Simulation summary

parkerite-type Ni3Bi2Se2, Pd_Ni center (site 1 of 3), 1 in 12 / hybrid DFT (HSE06) / average DOS within approximately ±0.4 eV of the Fermi level 0.231 states/eV per atom
K2BaMnV2O8 (#164), neutral Va_K center, 28-atom cell / DFT-PBEsol / total magnetic moment per cell 9 μ_B / maximum local spin moment 4.033 μ_B
zircon-type EuCrO4 / hybrid DFT (HSE06) / total magnetic moment per atom 1.17 μB per atom
MgZn3S2Se2 (#156), neutral Se_S center (site 2 of 4), 64-atom cell / HISS / theoretical largest gap near EF 2.982 eV / theoretical gap between the highest occupied and lowest unoccupied levels 2.982 eV
W2Mo5C7 (#187) / hybrid DFT (HSE06) / bulk elastic modulus 401 GPa
ScAl2N3 (#156), neutral Va_N center (site 4 of 6), 48-atom cell / hybrid DFT (HSE06) (remark: doubtful) / total magnetic moment per cell 0.500 μ_B / maximum local spin moment 0.066 μ_B
HfZr2N (#71) / DFT (r2SCAN) / V/N 18.1 Å³ per atom
LaCuIn2 (Cmcm), (100) surface, 9.0 Å film / r²SCAN+SOC / work function φ 3.55 eV
Mn3ZnC2 (#194), Ni_Mn center (3-fold site), 1 in 24 / r²SCAN+rVV10 / average DOS within approximately ±0.4 eV of the Fermi level 0.423 states/eV per atom / near-EF spin polarization -26.72 % / total magnetic moment per cell 54.5 μ_B / maximum local spin moment 2.707 μ_B
NbNiGe (#139) / DFT-PBEsol / average DOS within approximately ±0.2 eV of the Fermi level 0.694 states/eV per atom / arithmetic mean of the Voigt and Reuss shear moduli 98.78 GPa / VRH Young's modulus 255.1 GPa / elastic modulus C11 295.0 GPa / elastic modulus C12 162.9 GPa / elastic modulus C13 138.5 GPa
CoNbGe2 (#129), (100) surface plane, 7.4 Å film / hybrid DFT (HSE06) (remark: doubtful: it includes the strain energy of another functional's geometry) / E_surf 2.00 J/m2
CdO (P63/mmc), (0001) surface, 4.7 Å film / DFT (LDA) / E_surf 0.67 J/m2 [experimental value: CdO (Fm-3m): mean surface energy 0.5 J/m² (rough surface enthalpy from heat of dissolution of powder, heat of solution calorimetry)]
In2AlBSb4 (#8), (010) surface plane, 4.3 Å film / DFT-PBEsol / E_surf 0.36 J/m2
Mn2Cr3AlSe8 (#166), neutral Al_Cr center, 28-atom cell / HISS / theoretical largest gap near EF 1.469 eV / theoretical gap between the highest occupied and lowest unoccupied levels 1.469 eV / total magnetic moment per cell 35 μ_B / maximum local spin moment 4.531 μ_B
MgAg4Al2 (R-3m), (0001) surface, 6.9 Å film / v2-sregTM / average DOS within approximately ±0.2 eV of the Fermi level 0.294 states/eV per atom
BaCuSe2, (001) surface slab, about 9 Å thick (on the ordered crystal's own axes), with S for the outermost Se / hybrid DFT (HSE06) / average DOS within approximately ±0.2 eV of the Fermi level 0.184 states/eV per atom
CaSc2MoO6 (#146), H_O center (4-fold site), 1 in 24 / hybrid DFT (HSE06) (remark: doubtful) / theoretical largest gap near EF 1.714 eV
Y2PdCu3Ga4 (C222), Si substituting for Ga (site 3 of 3), 1 in 12 / DFT (r2SCAN) / energy of substitution -0.48 eV
Au4Si (#121), (110) surface plane, 8.0 Å film / DFT-PBEsol / average DOS within approximately ±0.2 eV of the Fermi level 0.205 states/eV per atom
InGaAl2P4 (#121) / HSE12 / theoretical minimum direct band gap 2.678 eV
Zr2RuPd (#123), (110) surface plane, 9.1 Å film / DFT (r2SCAN) / E_surf 1.61 J/m2
BaSrAg2Zn2 (#164), (11-20) surface plane, 9.2 Å film / MS1 / work function φ 2.90 eV
LuVO4 (#13), (001) surface plane, 7.6 Å film / DFT-PBEsol / E_surf 0.59 J/m2
RhIn2, (10-10) film, about 13 Å thick, with Al for the outermost In / DFT (r2SCAN) / work function φ 4.40 eV
ScSnO2 (#166), Mn_Sn center, 1 in 7 / r²SCAN+rVV10 / average DOS within approximately ±0.4 eV of the Fermi level 0.095 states/eV per atom / near-EF spin polarization 2.97 % / total magnetic moment per cell 3.758 μ_B / maximum local spin moment 3.792 μ_B
RuIrNi2Al4 (#166), Cu_Ir center, 1 in 4 / hybrid DFT (HSE06) / energy of substitution 1.56 eV
Fe4PdPtNi10 (#10) / EAM (force field) / shear sound speed (polycrystalline) 2.472 km s⁻¹ / elastic Debye temperature θD 366.1 K
Na2AlScSe4 (P2/m) / DFT (r2SCAN) / electron effective mass 0.44 m_e
CuSn2As3 (#9), (010) surface plane, 12.4 Å film / optPBE-vdW / work function φ 4.67 eV
TaV5W6, (001) surface slab, about 13 Å thick ({110} on the underlying cubic axes), with Nb for the outermost V / HISS / theoretical band gap 0.00 eV
UPdSb2 (#129), neutral Pd_Sb center (4-fold site), 32-atom cell / DFT (r2SCAN) / average DOS within approximately ±0.4 eV of the Fermi level 0.669 states/eV per atom / total magnetic moment per cell 0.048 μ_B / maximum local spin moment 2.334 μ_B
Sr2RuRhSi2 (#115), Ge_Si center, 12.5% Ge / DFT-PBEsol / average DOS within approximately ±0.4 eV of the Fermi level 0.529 states/eV per atom